{"formula": "rutile GeO2", "sg": "P4_2/mnm", "case": "interstitial iron (Fe(i)) diffusion, q = +2", "xc": "r²SCAN", "remark": "At the highest saddle the closed shell isn't the lowest electronic state; If the spin changes on the way, to 4 unpaired electrons, the barrier in r2SCAN could be as low as 0.62 eV; If the spin changes on the way, to 2 unpaired electrons, the barrier in r2SCAN in the smaller cell could be as low as 1.18 eV", "migration barrier (along [0 0 1]) [eV]": 2.79, "upper bound on the migration barrier (in all three dimensions) [eV]": 3.02}
{"formula": "zincblende BN", "case": "interstitial cobalt (Co(i)) diffusion, q = 0, unpaired electrons: 1", "xc": "RPA+ on HSE06's orbitals", "remark": "this method missed its lab check", "migration barrier (in all three dimensions) [eV]": 0.81}
{"formula": "3C-CSi", "case": "interstitial molybdenum (Mo(i)) diffusion, q = 0", "xc": "CCSD(T) embedded in RPA+", "remark": "this method missed its lab check", "migration barrier (in all three dimensions) [eV]": 2.69}
{"formula": "WS2", "case": "Fe migration by the interstitial mechanism, bulk 2H, charge 0, unpaired electrons: 2", "xc": "r²SCAN", "remark": "this method missed its lab check", "migration barrier (within the (0 0 1) plane) [eV]": 0.71}
{"formula": "Si3N4", "case": "Mn migration by the interstitial mechanism, β-phase, charge +2, unpaired electrons: 5", "xc": "RPA+ on r²SCAN's orbitals", "remark": "In this method r2SCAN's two structures are level within 0.03 eV, so they probably aren't its own minimum and saddle, and its own barrier may be higher; this method missed its lab check", "migration barrier (along [0 0 1]) [eV]": 0.00}
{"formula": "BiS3Sc", "sg": "R3c", "case": "interstitial sulfur (S(i)) diffusion, path: the easiest", "xc": "HSE06 on a learned potential's paths", "migration barrier [eV]": 0.48}
{"formula": "GaN", "case": "Ti migration by the vacancy mechanism, wurtzite, on Ga's site, paired with a vacancy of Ga, charge -2", "xc": "RPA+ on HSE06's orbitals", "remark": "this method missed its lab check", "migration barrier (within the (0 0 1) plane) [eV]": 2.35}
{"formula": "hexagonal La2O3", "case": "migration of the lanthanum vacancy, q = -3", "xc": "CCSD(T) embedded in RPA+", "remark": "not checked against measurements", "migration barrier (one hop, over the shortest distance, 3.77 Å) [eV]": 2.14}
{"formula": "zincblende AsB", "sg": "F-43m", "case": "migration of the Si(B)–V(B) pair, q = -2", "xc": "r²SCAN", "migration barrier (in all three dimensions) [eV]": 3.70, "top of the highest hop in which the guest moves [eV]": 1.78}
{"formula": "monoclinic O2Zr", "case": "interstitial tungsten (W(i)) diffusion, q = +2", "xc": "HSE", "remark": "this method missed its lab check", "migration barrier (along [1 0 1]) [eV]": 3.20}
{"formula": "zincblende AlAs", "case": "interstitial palladium (Pd(i)) diffusion, q = 0", "xc": "CCSD(T) embedded in RPA+", "remark": "The lowest form's or the saddle's largest moves, in the smaller cell and then in HSE06, add up to over 0.8 Å, so HSE06's value is less sure", "migration barrier (in all three dimensions) [eV]": 0.27}
{"formula": "zincblende GaP", "case": "interstitial manganese (Mn(i)) diffusion, q = +2, unpaired electrons: 5", "xc": "HSE", "migration barrier (in all three dimensions) [eV]": 0.97}
{"formula": "bulk 2H-MoS2", "sg": "P6_3/mmc", "case": "interstitial gold (Au(i)) diffusion, q = +1", "xc": "HSE", "remark": "r2SCAN's barrier changed by -0.11 eV from the smaller supercell to the larger, so it may not be converged in the cell's size", "migration barrier (within the (0 0 1) plane) [eV]": 0.25}
{"formula": "bixbyite O3Sc2", "sg": "Ia-3", "case": "interstitial boron (B(i)) diffusion, q = +3", "xc": "r²SCAN", "migration barrier (in all three dimensions) [eV]": 2.23}
{"formula": "ordered ferroelectric Hf0.5Zr0.5O2", "sg": "Pc", "case": "interstitial lithium (Li(i)) diffusion, q = +1", "xc": "HSE", "migration barrier (along [1 0 0]) [eV]": 1.18}
{"formula": "zincblende TeZn", "sg": "F-43m", "case": "migration of the Ni(Zn)–V(Zn) pair, q = -2, unpaired electrons: 2", "xc": "r²SCAN", "migration barrier (in all three dimensions) [eV]": 1.22, "top of the highest hop in which the guest moves [eV]": 0.98}